Computed values

Compound  Symmetry  System  Functional  Result  measured
BiSn5Se6  P-1  -  rev-vdW-DF2  mass per unit volume 6.48 g cm⁻³; ΔE vs. competing phases 37 meV atom⁻¹; DOS at EF 0.23 per eV per atom  -
ThAgZn  P63/mmc  -  r2SCAN  mass per unit volume 10.16 g cm⁻³; ΔE vs. competing phases 24 meV atom⁻¹; E_coh 3.64 eV per atom; DOS at EF 0.85 per eV per atom  -
trigonal Ga₂Pt₂Mg₃Na  P3m1  -  r2SCAN  mass per unit volume 7.06 g cm⁻³; ΔE vs. competing phases 54 meV atom⁻¹; E_coh 3.50 eV per atom; DOS at EF 0.44 per eV per atom  -
triclinic Al₁₇K₁₅Se₃₂  P1  -  r2SCAN  mass per unit volume 3.52 g cm⁻³; ΔE vs. competing phases 50 meV atom⁻¹; E_coh 3.69 eV per atom  -
monoclinic CoMg₄LiF₁₂  P2₁  -  r2SCAN  mass per unit volume 3.34 g cm⁻³; ΔE vs. competing phases 8 meV atom⁻¹; E_coh 4.71 eV per atom  -
tetragonal Sr₂XeF₈  P4/mnc  -  r2SCAN+rVV10  mass per unit volume 4.14 g cm⁻³; E_coh 3.40 eV per atom  -
monoclinic BiPbKTeO₆  P2  -  r2SCAN  mass per unit volume 7.52 g cm⁻³; ΔE vs. competing phases 19 meV atom⁻¹; E_coh 3.89 eV per atom  -
hexagonal GaMnDy  P-62m  -  r2SCAN  mass per unit volume 7.77 g cm⁻³; ΔE vs. competing phases -21 meV atom⁻¹; DOS at EF 0.27 per eV per atom  -
orthorhombic Ti₁₂Zn₅LiO₃₀  Amm2  -  r2SCAN  mass per unit volume 4.21 g cm⁻³; ΔE vs. competing phases 46 meV atom⁻¹; E_coh 6.01 eV per atom; DOS at EF 0.26 per eV per atom  -
Sr4GeTe2  Pnma  no spin  r2SCAN+rVV10  mass per unit volume 4.41 g cm⁻³; E_coh 3.74 eV per atom  -
monoclinic CdGeAs₂N₄  P2₁  -  r2SCAN+rVV10  mass per unit volume 5.46 g cm⁻³; ΔE vs. competing phases 237 meV atom⁻¹; E_coh 3.73 eV per atom  -
La2Nb2O7Br2  P42/m  -  r2SCAN  mass per unit volume 5.62 g cm⁻³; ΔE vs. competing phases 53 meV atom⁻¹; E_coh 6.38 eV per atom  -
C8P4N12S8  P-1  -  r2SCAN+rVV10  mass per unit volume 1.89 g cm⁻³; ΔE vs. competing phases 229 meV atom⁻¹; E_coh 4.87 eV per atom  -
tetragonal W₅Si₃  P4/nmm  -  r2SCAN  mass per unit volume 14.37 g cm⁻³; ΔE vs. competing phases 2 meV atom⁻¹; E_coh 6.91 eV per atom; DOS at EF 0.25 per eV per atom  W5Si3 (W5Si3 type, I4/mcm): density 14.54 g/cm³
Sr3Sc2N4  C2/c  -  r2SCAN  mass per unit volume 4.29 g cm⁻³; ΔE vs. competing phases 95 meV atom⁻¹; E_coh 4.87 eV per atom  -
hexagonal Zn₃Be  P6₃/mmc  -  r2SCAN+rVV10  mass per unit volume 6.81 g cm⁻³; ΔE vs. competing phases 109 meV atom⁻¹; E_coh 2.13 eV per atom; DOS at EF 0.16 per eV per atom  -
cubic V₂₆Pa  Im-3m  -  r2SCAN  mass per unit volume 6.93 g cm⁻³; E_coh 4.75 eV per atom; DOS at EF 1.13 per eV per atom  -
monoclinic Ga₂Sb₄O₉  P2₁  -  r2SCAN+rVV10  mass per unit volume 6.29 g cm⁻³; ΔE vs. competing phases 43 meV atom⁻¹; E_coh 4.46 eV per atom  -
orthorhombic MgSrB₂O₅  Pbca  -  r2SCAN  mass per unit volume 3.64 g cm⁻³; ΔE vs. competing phases 8 meV atom⁻¹; E_coh 6.27 eV per atom  MgSrB2O5 (P21/c): density 3.499 g/cm³ (calculated from X-ray cell, X-ray diffraction)
orthorhombic CrLaSi₂  Cmcm  -  r2SCAN  mass per unit volume 5.19 g cm⁻³; ΔE vs. competing phases -2 meV atom⁻¹; E_coh 4.79 eV per atom; DOS at EF 0.37 per eV per atom  -
rhombohedral DyCsTe₂  R-3m  -  HSE06  mass per unit volume 5.77 g cm⁻³; ΔE vs. competing phases -70 meV atom⁻¹  -
monoclinic Ir₃SmB  Cm  -  PBEsol  mass per unit volume 16.21 g cm⁻³; ΔE vs. competing phases 23 meV atom⁻¹; DOS at EF 0.52 per eV per atom  -
β-As₂Te₃  -  -  rev-vdW-DF2  mass per unit volume 6.26 g cm⁻³; ΔE vs. competing phases -5 meV atom⁻¹  As2Te3 (C2/m): density 6 g/cm³ (300 K)
LiScTe2  P3m1  -  r2SCAN  mass per unit volume 4.46 g cm⁻³; ΔE vs. competing phases 37 meV atom⁻¹; E_coh 3.89 eV per atom  -
triclinic Fe₂Sr₂BaN₄  P-1  -  r2SCAN  mass per unit volume 4.82 g cm⁻³; E_coh 4.47 eV per atom  -
orthorhombic NbKO₃  Amm2  -  r2SCAN  mass per unit volume 4.59 g cm⁻³; ΔE vs. competing phases -65 meV atom⁻¹; E_coh 5.94 eV per atom  density 4630 kg/m³ (single crystal)
hexagonal CuHo₃SiSe₇  P6₃  -  r2SCAN  mass per unit volume 6.90 g cm⁻³; ΔE vs. competing phases 10 meV atom⁻¹  -
cubic WFe₇Sr₈O₂₄  Pm-3m  -  r2SCAN+U  mass per unit volume 5.87 g cm⁻³; ΔE vs. competing phases 2 meV atom⁻¹; DOS at EF 0.05 per eV per atom  -
orthorhombic W₃Se₅S  Cmc2₁  -  r2SCAN  mass per unit volume 8.46 g cm⁻³; ΔE vs. competing phases 1 meV atom⁻¹; E_coh 5.05 eV per atom  -
LaNi2P2  I4/mmm  -  r2SCAN  mass per unit volume 6.59 g cm⁻³; E_coh 5.06 eV per atom; DOS at EF 0.624 per eV per atom  -
orthorhombic AgSi₂P₃  Cmc2₁  -  r2SCAN+rVV10  mass per unit volume 3.69 g cm⁻³; ΔE vs. competing phases -7 meV atom⁻¹; E_coh 4.06 eV per atom  -
rhombohedral Au₂TeBr₆  R-3  -  r2SCAN+rVV10  mass per unit volume 6.39 g cm⁻³; ΔE vs. competing phases 106 meV atom⁻¹; E_coh 2.28 eV per atom  -